Task: estimate the rev-vdW-DF2 result for Au2 on S-deficient monolayer MoS2 (freestanding, one S vacancy per 16 top S sites) (unreacted with the surface) (remark: the same calculation in r2SCAN+rVV10 missed its lab check; only one of the forms has an atom in the vacancy).
Answer: energy of the heaped or upright form less the flat-lying form -1.94 eV

Task: estimate the HSE06 on r²SCAN+rVV10 geometries result for HfO2, tetragonal, S.G. P42/nmc, cation sites 6.25% Y and 6.25% Nb (stress-free, one quasi-random Hf28Y2Nb2O64 cell) (remark: not checked against measurements).
Answer: theoretical bandgap energy (counting any defect levels) 4.86 eV

Task: estimate the HSE06 result for O-vacancy-assisted migration of O-site Cl in MgO (magnesium monoxide) (path: the lowest for long-range travel, charge +3) (remark: an unconfirmed saddle; not checked against measurements).
Answer: migration energy ΔE_m 2.11 eV

Q: What does r²SCAN+rVV10 give for ZrO2 in the antipolar Pbca phase with Y substituting on 6.25% of cation sites and O-site vacancies on 1.56% (compensating) plus 3.12% (uncompensated) of O sites (stress-free, one quasi-random Zr30Y2O61 cell)?
A: The average volume per cation is 33.81 Å^3.

Task: estimate the r²SCAN on HSE06 geometries result for the N-H pair (N(O)–H(i)) in hafnon (hafnium(IV) silicate) (charge -1, spin 1/2, about C1 symmetry, nucleus: O with 1 Si at 1.61 Å and 2 Hf at 2.18 Å, 2.18 Å from the atom with the most spin) (remark: this charge is never the stable one; in a test radical the isotropic part was over 25% off the all-electron value).
Answer: isotropic part of the ¹⁷O hyperfine tensor 2.79 MHz and b(¹⁷O) in A∥ = a + 2b -0.70 MHz

Q: What does rev-vdW-DF2 give for *MoO2Br2 → *MoO2Br + *Br on Mo(110) predosed with hydrogen to 5.3 atoms nm⁻² (1.12 nm² cell) (remark: this method missed its lab check on clean surfaces' barriers; it may split as it lands)?
A: The E_a from the adsorbed reactant is 0.44 eV.

Q: What does ωB97X-D3(BJ) give for gaseous ZrCl(NH2)2 (name: diamidochlorozirconium)?
A: The ZPVE is 1.354 eV, the lowest vibrational frequency in the harmonic approximation is 74 1/cm and the highest ν_harm is 3644 1/cm.

Q: What does rev-vdW-DF2 give for the reaction CH3CH* → CH3C* + H* on Al/Rh-terminated RhAl(110)?
A: The breaking C-H bond distance at the TS is 1.60 Å, the TS imaginary mode frequency with a frozen slab (absolute value) is 689 1/cm, the q_Bader(ads) at the TS is -0.78 e and the ZPE correction to the forward barrier is -0.13 eV.

Q: What does ωB97M-V/C-PCM//B3LYP-D4 give for the aqueous oxidation of the Ge-Si bond of GeH2(SiH3)-SiH3 (a cluster model of SiGe) by HOCl (3 further explicit waters, etchant at 1 mol/L, one-step oxidation) (remark: this method missed its lab check; ωB97M-V's barriers for Ge and SiGe are far above those from measured etch rates)?
A: The overall free-energy barrier ΔG‡ (25 °C, largest climb from the reactants or any earlier minimum) is 118.7 kJ/mol and the log₁₀(k_TST/s⁻¹) per bond (25 °C, [etchant] = 1 M) is -8.0.

Task: estimate the scalar-relativistic r²SCAN result for the isolated neutral Mn–Ge diatomic system (lowest electronic state found, relative to the separate atoms) (remark: not checked against measurements).
Answer: V(r = 1.2 Å) 38.82 eV, V(r = 1.3 Å) 24.42 eV, V(r = 1.4 Å) 15.16 eV, V(r = 1.5 Å) 8.988 eV, V(r = 1.6 Å) 4.857 eV and V(r = 1.8 Å) 0.352 eV

Q: What does HSE06 (partly with r²SCAN force constants) + T-matrix and Boltzmann transport give for W on B's site in BN (space group F-43m) (neutral, 1 unpaired electron, 1e20 defects/cm³) (remark: the same calculation in r2SCAN missed its lab check; leaves out scattering by the defect's spin or reorientation; from a small supercell, whose images affect the defect strongly; the force constants are rough)?
A: The avg. phonon-defect scattering rate (ΔM only, f = 3 THz) is 8.7 ns⁻¹, the avg. phonon-defect scattering rate (ΔM only, f = 4 THz) is 71 ns⁻¹, the avg. phonon-defect scattering rate (ΔM only, f = 6 THz) is 660 ns⁻¹, the avg. phonon-defect scattering rate (ΔM only, f = 8 THz) is 120 ns⁻¹, the avg. phonon-defect scattering rate (ΔM only, f = 12 THz) is 57 ns⁻¹ and the avg. phonon-defect scattering rate (ΔM only, f = 16 THz) is 55 ns⁻¹.

Task: estimate the PBEsol on rescaled r²SCAN geometries (VASP) result for Si on C's site at the double Shockley stacking fault (6,2) on (0001) in SiC (space group P63mc) (4H polytype, Zhdanov numbers counted towards the Si face, charge 0, relative to its cubic site in the bulk) (remark: not checked against measurements).
Answer: segregation energy in a cubic-stacked layer 0.9 Å from the fault centre towards the cation face 0.033 eV, relative defect energy ΔE at a cubic (k) site 1.6 Å from the fault mid-plane towards the anion-polar face 0.032 eV and relative defect energy ΔE at a cubic (k) site 4.1 Å from the fault mid-plane towards the anion-polar face 0.022 eV

Q: What does harmonic transition-state theory on RPBE//rev-vdW-DF2 give for the reaction Ni(CH2CCH2)(Cp)* → Ni(Cp)* + CH2CCH2* on Si-terminated NiSi2(111) (remark: the barrier may be far too high, as the path may not begin at the reactant's lowest pose)?
A: The log10 k_f(200 °C) in s⁻¹ is 6.8, the log10 k_f(300 °C) in s⁻¹ is 8.0, the log10 k_f(400 °C) in s⁻¹ is 8.8 and the log10 of the reverse rate constant in s⁻¹ at 300 °C, per site at unit coverages is 2.5.

Q: What does transition-state theory on optB88-vdW//r²SCAN+rVV10 (no better than guessing on published processes) give for the initial uptake of HfCl4 after the inhibitor benzotriazole (100 Pa; a full layer wherever it stays) on W(110) (bare) against a-Si3N4 terminated by NH2 at 4.3 per nm² and NH at 4.3 per nm² (precursor at 10 Pa) (remark: r2SCAN+rVV10 missed its lab check on sticking probabilities; first steps on ideal surfaces, not a film's selectivity; one patch of a glass that a learned potential made; the slab has a lower form; this approach missed its lab check on selectivity; uptake on Si3N4 is rough; uptake on W(110) may be too high)?
A: The log10 of the uptake selectivity for W(110) over Si3N4 (ratio of rates) at 150 °C is 20.2.

Task: estimate the PBEsol on HSE06 geometries result for the O-O pair (O(N)–O(i)) in beta-trisilicon tetranitride (charge 0, spin 1/2, on the N site with 3 Si at a mean 1.73 Å, about Cs symmetry, nucleus: N with 3 Si at 1.77 Å, 2.22 Å from the atom with the most spin).
Answer: ¹⁴N isotropic hyperfine coupling constant 14.4 MHz, dipolar hyperfine coupling T of ¹⁴N (A∥ = A_iso + 2T) 16.0 MHz, ¹⁴N NQCC -0.31 MHz and net unpaired spin inside the atomic Voronoi polyhedron 0.300 electrons

Q: What does HSE06 give for nitrogen incorporated in place of oxygen in an amorphous oxide of In, Ga and Zn in the atomic ratio 4:2:3 (at an O site originally bonded to Ga at 1.85 Å, Zn at 1.87 Å, In at 2.14 Å) (remark: a learned potential made the glass; not checked against measurements, and a related check on crystals missed; a single hole may be bound too weakly; one site in one model)?
A: The (+/0) defect level below the bottom of the conduction band is 0.79 eV, the (0/-) defect level below the bottom of the conduction band is 0.63 eV, the (+/0) defect level above the top of the valence band is 1.32 eV and the (0/-) defect level above the top of the valence band is 1.48 eV.

Q: What does transition-state theory on HSE06-D3(BJ)//r²SCAN+rVV10 give for the reaction N2H4(g) → NH2* + NH2* (dissociative adsorption; NH2 goes to the Ga rest atom and NH2 to the Ga adatom) at an adatom and the nearest rest atom (bare Ga and bare Ga) on clean GaN(0001)-(2×2) surface with Ga adatoms (1.05 nm² cell) (remark: r2SCAN+rVV10 missed its lab check on barriers)?
A: The log10 r (r in s⁻¹ per free site), from the gas phase at 1 Torr and 700 °C is 3.8, the log10 r (r in s⁻¹ per free site), from the gas phase at 1 Torr and 900 °C is 3.6, the log10 r (r in s⁻¹ per free site), from the gas phase at 1 Torr and 1100 °C is 3.4, the log k (base 10, s⁻¹) referenced to the adsorbed state, T = 700 °C is 6.0, the log k (base 10, s⁻¹) referenced to the adsorbed state, T = 900 °C is 7.3 and the log k (base 10, s⁻¹) referenced to the adsorbed state, T = 1100 °C is 8.3.

Task: estimate the r2SCAN result for an O atom (bonded to 3 In and 1 Ga; 2.60 Å from the defect) at an O vacancy holding two H (charge +2; as one H on metal and a hydroxyl; the missing O was bonded to 3 In and 1 Zn; nearest metals Zn at 1.8 Å, In at 2.1 Å, In at 2.4 Å, In at 2.4 Å and Ga at 3.8 Å) in non-crystalline In–Ga–Zn oxide with [In]:[Ga]:[Zn] = 2:1:1 (remark: such values missed their lab check; a learned potential made the glass).
Answer: nuclear quadrupole coupling constant C_Q of ¹⁷O 2.41 MHz and η_Q 0.60

Q: What does r²SCAN + Landauer transport give for fcc-Cu(111)/hcp-Ru(0001)/fcc-Cu(111) with a 7-atomic-layer Ru film (listed from the bottom up, matched at 13:12:13 surface cells, strained by up to 1.8%, each crystal's close-packed rows turned from the last one's by 16° then 16°, the two leads aligned) (remark: this method missed its lab check on sharp joins of pure metals; an idealized interface)?
A: The specific resistance is 1.84 fΩ m², the mean probability of electron backscattering at the interface is 67.1 % and the area-normalised Landauer conductance, G/A is 0.3655 ×10¹⁵ S/m².

Q: What does r²SCAN ΔSCF on r²SCAN+rVV10 geometries give for a surface F atom (bonded to Al; level with the adsorbate-free surface's top heavy atom; one of 5 alike) beside reacted AlCl3 (split into AlCl2 (on Al and F) and Cl (on Al)) on (0001) surface of AlN with three fluorine atoms for every four outermost aluminum atoms (coverage 1.00 per nm²) (remark: its lab check passed, but had no case like this; the slab has an unscreened polarization field; the slab's own field lowers the top's lines by roughly 0.55 eV against the substrate's; other products may be lower)?
A: The F 1s binding energy (referenced to the vacuum level of the adsorbate-free surface, calibrated to one measured line) is 690.05 eV.

Task: estimate the r²SCAN ΔSCF on r²SCAN+rVV10 geometries result for a B atom (in BCl2; bonded to 2 Cl, and to O of the surface) of reacted BCl3 (split into BCl2 (on O) and Cl (on Si)) on dried amorphous SiO2, with strained, exposed Si and 1.4 free OH per nm² (coverage 0.69 per nm²) (remark: not checked against measurements; one small patch, and a learned potential made the glass; the surface is metastable, as it has a lower form; other products may be lower).
Answer: B 1s BE shift from B with 3 bonded Cl neighbors in BCl3 vapor -0.72 eV, B 1s binding-energy shift excluding final-state relaxation, relative to B coordinated to 3 Cl in gaseous BCl3 -0.21 eV and final-state term of ΔBE(B 1s) vs. gas-phase BCl3 (reference B bonded to 3 Cl) -0.51 eV

Q: What does transition-state theory on RPBE with PBEsol's prefactor give for a lone Rh adatom on an Si-doped Rh(111) surface (1/4 of top-layer sites substituted) (remark: not checked against measurements; the added element's arrangement is assumed; the prefactor is assumed, and may be tenfold off)?
A: The adatom-surface atom exchange rate per path at 25 °C is 0.90 s⁻¹, the adatom-surface atom exchange rate per path at 100 °C is 300 s⁻¹, the adatom-surface atom exchange rate per path at 250 °C is 220000 s⁻¹ and the adatom-surface atom exchange rate per path at 400 °C is 8.5e+06 s⁻¹.

Task: estimate the r²SCAN+rVV10 result for antipolar orthorhombic (Pbca) Hf0.5Zr0.5O2 with Ga on 6.25% of the cation sites and compensating vacancies on 1.56% of the O sites (clamped to the polar phase's (001) plane at +3% biaxial strain, in its own lowest orientation, one quasi-random Hf15Zr15Ga2O63 cell).
Answer: effective coordination number (ECN) of O 3.3 and d_mean(O), bond length 2.143 Å

Task: estimate the PBEsol on r²SCAN+rVV10 geometries result for an unsupported 5-cation-layer Hf0.5Zr0.5O2 (111) slab cleaved from the monoclinic P21/c phase (Hf and Zr in alternate planes, with 1 × (O added as a peroxide) on each face per 49 Å² cell) (remark: not checked against measurements).
Answer: surface energy per unit area (mean of both faces, relative to the crystal and free O2 at 0 K) 1.40 J m-2, relative energy (references: bulk monoclinic P21/c and free O2, 0 K) 427.1 meV per cation, ΔE per O added as peroxide (from bare film + O2, ΔE < 0 favourable) 0.175 eV and magnitude of the vacuum potential step across the slab 0.08 eV